With DFT-HSE06, we obtain for thallium lead iodide [Cmcm, no. 63] a calculated band gap of 2.76 eV. Measurements on TlPbI3 (Cmcm) find a band gap of 2.3 eV (indirect).

With DFT-HSE06, we obtain for CsAlSe2 [C2/c, no. 15] a calculated band gap of 3.89 eV.

With r2SCAN+rVV10, we obtain for PbBi2OS3 [P4/nmm, no. 129] a calculated band gap of 0.30 eV.

Calculations on OsTe2 [Pnnm] with DFT-HSE06 yield a calculated band gap of 1.12 eV.

Calculations on tungsten ditelluride [P-6m2, no. 187] with optB86b-vdW yield a calculated band gap of 0.97 eV. Experiment gives WTe2 (1T', 6-layer polytype) a band gap of 0.06 eV (quantum spin Hall monolayer on bilayer graphene/6H-SiC, ARPES).

With DFT-r2SCAN, we obtain for HoScB4 [Immm, no. 71] (remark: 4f levels left out) a calculated band gap of 0.00 eV.

With DFT-HSE06, we obtain for BaAu2GeSe4 [P-42_1c, no. 114] a calculated band gap of 2.13 eV.

Calculations on LiTcAs [P4/nmm, no. 129] with DFT-r2SCAN yield a calculated band gap of 0.00 eV.